Calculated properties

Compound	Space group	Functional	Result
Ti2La2O5Se2	C2/m, No. 12	r2SCAN	O rms displacement from equilibrium along a, ⟨u_a²⟩^(1/2), at 298 K 0.091 Å; u_rms(O) along b at 298 K 0.092 Å; root mean square atomic displacement (O, ∥ c, 298 K) 0.087 Å; Se rms displacement from equilibrium along a, ⟨u_a²⟩^(1/2), at 298 K 0.074 Å; u_rms(Se) along b at 298 K 0.075 Å; root mean square atomic displacement (Se, ∥ c, 298 K) 0.097 Å
LiK2BO3	C2, No. 5	r2SCAN	K rms displacement from equilibrium along a, ⟨u_a²⟩^(1/2), at 298 K 0.139 Å; u_rms(K) along b at 298 K 0.141 Å; root mean square atomic displacement (K, ∥ c, 298 K) 0.144 Å; Li rms displacement from equilibrium along a, ⟨u_a²⟩^(1/2), at 298 K 0.109 Å; u_rms(Li) along b at 298 K 0.112 Å; root mean square atomic displacement (Li, ∥ c, 298 K) 0.126 Å
SnGa2MgAs4	I-42m, No. 121	r²SCAN+rVV10	root mean square atomic displacement (As, ∥ c, 298 K) 0.095 Å; u_rms,⊥c(As, 298 K) 0.096 Å
AlBiSr2Se5	Cmc21, No. 36	r²SCAN+rVV10	Sr rms displacement from equilibrium along a, ⟨u_a²⟩^(1/2), at 298 K 0.094 Å; u_rms(Sr) along b at 298 K 0.130 Å; root mean square atomic displacement (Sr, ∥ c, 298 K) 0.118 Å; Bi rms displacement from equilibrium along a, ⟨u_a²⟩^(1/2), at 298 K 0.093 Å; u_rms(Bi) along b at 298 K 0.105 Å; root mean square atomic displacement (Bi, ∥ c, 298 K) 0.111 Å
ordered CdSiAs0.5P1.5	C2, No. 5	r2SCAN	Cd rms displacement from equilibrium along a, ⟨u_a²⟩^(1/2), at 298 K 0.116 Å; u_rms(Cd) along b at 298 K 0.108 Å; root mean square atomic displacement (Cd, ∥ c, 298 K) 0.107 Å; Si rms displacement from equilibrium along a, ⟨u_a²⟩^(1/2), at 298 K 0.081 Å; u_rms(Si) along b at 298 K 0.083 Å; root mean square atomic displacement (Si, ∥ c, 298 K) 0.083 Å
MnLaBa2Se5	Cmc21, No. 36	r²SCAN+rVV10	Mn rms displacement from equilibrium along a, ⟨u_a²⟩^(1/2), at 298 K 0.106 Å; u_rms(Mn) along b at 298 K 0.138 Å; root mean square atomic displacement (Mn, ∥ c, 298 K) 0.134 Å; Se rms displacement from equilibrium along a, ⟨u_a²⟩^(1/2), at 298 K 0.107 Å; u_rms(Se) along b at 298 K 0.135 Å; root mean square atomic displacement (Se, ∥ c, 298 K) 0.125 Å
Zn3Se2S	Cc, No. 9	r2SCAN	Zn rms displacement from equilibrium along a, ⟨u_a²⟩^(1/2), at 298 K 0.108 Å; u_rms(Zn) along b at 298 K 0.107 Å; root mean square atomic displacement (Zn, ∥ c, 298 K) 0.108 Å; Se rms displacement from equilibrium along a, ⟨u_a²⟩^(1/2), at 298 K 0.093 Å; u_rms(Se) along b at 298 K 0.092 Å; root mean square atomic displacement (Se, ∥ c, 298 K) 0.093 Å
Mg3Al2Se6	R3	r²SCAN+rVV10	root mean square atomic displacement (Mg, ∥ c, 298 K) 0.129 Å; u_rms,⊥c(Mg, 298 K) 0.123 Å; root mean square atomic displacement (Al, ∥ c, 298 K) 0.106 Å; u_rms,⊥c(Al, 298 K) 0.112 Å; root mean square atomic displacement (Se, ∥ c, 298 K) 0.113 Å; u_rms,⊥c(Se, 298 K) 0.118 Å
ordered CdSnSb0.5As1.5	C2, No. 5	r²SCAN+rVV10	Sb rms displacement from equilibrium along a, ⟨u_a²⟩^(1/2), at 298 K 0.123 Å; u_rms(Sb) along b at 298 K 0.113 Å; root mean square atomic displacement (Sb, ∥ c, 298 K) 0.115 Å; As rms displacement from equilibrium along a, ⟨u_a²⟩^(1/2), at 298 K 0.113 Å; u_rms(As) along b at 298 K 0.113 Å; root mean square atomic displacement (As, ∥ c, 298 K) 0.112 Å
Tl3SbS3	R3m, No. 160	r²SCAN+rVV10	root mean square atomic displacement (Tl, ∥ c, 298 K) 0.204 Å; u_rms,⊥c(Tl, 298 K) 0.161 Å; root mean square atomic displacement (Sb, ∥ c, 298 K) 0.117 Å; u_rms,⊥c(Sb, 298 K) 0.131 Å; root mean square atomic displacement (S, ∥ c, 298 K) 0.185 Å; u_rms,⊥c(S, 298 K) 0.138 Å
Cd2MgSe3	Imm2, No. 44	r²SCAN+rVV10	Se rms displacement from equilibrium along a, ⟨u_a²⟩^(1/2), at 298 K 0.127 Å; u_rms(Se) along b at 298 K 0.125 Å; root mean square atomic displacement (Se, ∥ c, 298 K) 0.133 Å
In2ZnTe2Se2	C2, No. 5	r²SCAN+rVV10	Zn rms displacement from equilibrium along a, ⟨u_a²⟩^(1/2), at 298 K 0.127 Å; u_rms(Zn) along b at 298 K 0.133 Å; root mean square atomic displacement (Zn, ∥ c, 298 K) 0.127 Å; In rms displacement from equilibrium along a, ⟨u_a²⟩^(1/2), at 298 K 0.118 Å; u_rms(In) along b at 298 K 0.121 Å; root mean square atomic displacement (In, ∥ c, 298 K) 0.126 Å
PrBS3	Pna21, No. 33	r2SCAN	Pr rms displacement from equilibrium along a, ⟨u_a²⟩^(1/2), at 298 K 0.097 Å; u_rms(Pr) along b at 298 K 0.100 Å; root mean square atomic displacement (Pr, ∥ c, 298 K) 0.085 Å; B rms displacement from equilibrium along a, ⟨u_a²⟩^(1/2), at 298 K 0.105 Å; u_rms(B) along b at 298 K 0.095 Å; root mean square atomic displacement (B, ∥ c, 298 K) 0.095 Å